Computed values

We ran derived from HSE06, and from the study of a defect (r²SCAN+rVV10, against HSE06's band edges, with one trapped carrier's self-interaction removed) on Be on B's site in B5O6Cl3 (R-3c) and found that its distance of the dopant's acceptor level from the nearer band edge is 2.72 eV.

We ran derived from HSE06, and from the study of a defect (r²SCAN, against HSE06's band edges) on zirconium incorporated on the tantalum sublattice in Ta2O5 (P4/nmm) and found that its distance of the dopant's acceptor level from the nearer band edge is 1.25 eV.

When zinc incorporated on the indium sublattice in InSbO4 (I41md) is calculated with derived from HSE06, and from the study of a defect (r²SCAN+rVV10, against HSE06's band edges), the distance of the dopant's acceptor level from the nearer band edge is 1.08 eV.

We ran derived from HSE06, and from the study of a defect (r²SCAN, against HSE06's band edges) on boron incorporated on the silicon sublattice in SiTe2 (I-42d) and found that its distance of the dopant's acceptor level from the nearer band edge is 1.01 eV.

When lithium incorporated on the zinc sublattice in Zn2GaPN4 (I-4) is calculated with derived from HSE06, and from the study of a defect (r²SCAN, against HSE06's band edges, with one trapped carrier's self-interaction removed), the distance of the dopant's acceptor level from the nearer band edge is 0.54 eV.

When strontium incorporated on the actinium sublattice in Ac2MgO4 (I4/mmm) is calculated with derived from HSE06, and from the study of a defect (r²SCAN, against HSE06's band edges, with one trapped carrier's self-interaction removed), the distance of the dopant's acceptor level from the nearer band edge is 0.52 eV.

We ran derived from HSE06, and from the study of a defect (r²SCAN, against HSE06's band edges, with one trapped carrier's self-interaction removed) on lithium incorporated on the zinc sublattice in ordered Mg0.25Zn0.75O (Pmn21) and found that its distance of the dopant's acceptor level from the nearer band edge is 0.76 eV.

We ran derived from HSE06, and from the study of a defect (r²SCAN, against HSE06's band edges) on Na on Sr's site in Sr2BiInO6 (P21/c) and found that its distance of the dopant's acceptor level from the nearer band edge is 0.72 eV.

We ran derived from HSE06, and from the study of a defect (r²SCAN, against HSE06's band edges) on boron incorporated on the silicon sublattice in BaSiN2 (Cmce) and found that its distance of the dopant's acceptor level from the nearer band edge is 0.85 eV.

When zirconium incorporated on the niobium sublattice in scheelite-type DyNbO4 is calculated with derived from HSE06, and from the study of a defect (r²SCAN, against HSE06's band edges, with one trapped carrier's self-interaction removed) (remark: 4f levels left out), the distance of the dopant's acceptor level from the nearer band edge is 0.97 eV.

When Be on Al's site in ScAlTiO5 (Pnma) is calculated with derived from HSE06, and from the study of a defect (r²SCAN, against HSE06's band edges, with one trapped carrier's self-interaction removed), the distance of the dopant's acceptor level from the nearer band edge is 1.98 eV.

We ran derived from HSE06, and from the study of a defect (r²SCAN+rVV10, against HSE06's band edges) on indium incorporated on the tin sublattice in Ag2PbAl2Sn3S8 (P21) and found that its distance of the dopant's acceptor level from the nearer band edge is 1.04 eV.